{"formula": "AlBNP", "sg": "P3m1", "case": "-3% biaxial strain in the (0001) plane, other dimensions held", "xc": "GGA-PBE", "remark": "without LO-TO splitting", "highest-frequency Γ mode without LO–TO splitting [1/cm]": 871}
{"formula": "Al4AsPSe3", "sg": "P-6m2", "xc": "GGA-PBE", "enthalpy of formation [eV atom⁻¹]": -0.27}
{"formula": "zinc-blende AlAs", "case": "-0.75% uniaxial strain along [111]", "xc": "WC", "remark": "doubtful: the result may have an error that comes from the set-up or the analysis", "conduction-band effective mass [m_e]": 0.31, "measured": "unstrained AlAs (F-43m): electron mass 0.35 m_e (density-of-states, approximate)"}
{"formula": "ZnAl2O4 spinel", "sg": "Fd-3m", "case": "-0.8% biaxial strain in the (001) plane", "xc": "HSE06@PBE", "computed minimum vertical band gap [eV]": 5.750}
{"formula": "diamond (C)", "case": "+3% biaxial strain in the (001) plane, other dimensions held", "xc": "GGA-PBEsol", "remark": "without LO-TO splitting", "highest-frequency Γ mode without LO–TO splitting [1/cm]": 1244, "measured": "unstrained C (diamond, Fd-3m): highest zone-centre phonon 1332 cm⁻¹ (single crystal, T2g, Raman)"}
{"formula": "SnSi5C6", "sg": "P3m1", "case": "at 6 GPa", "xc": "GFN1-xTB (tight binding)", "lowest optical-branch frequency at the BZ center (negative for an imaginary mode) [1/cm]": 78.94}
{"formula": "Ti5SiC6", "sg": "P31m", "case": "on the lattice of Sn5SiC6", "xc": "HSE06", "computed energy gap [eV]": 1.79}
{"formula": "GeSi2O6", "sg": "C2", "case": "-4.5% biaxial strain in the (001) plane", "xc": "PBE+D3", "remark": "doubtful", "harmonic mean of the directional hole effective masses [m_e]": 2.463}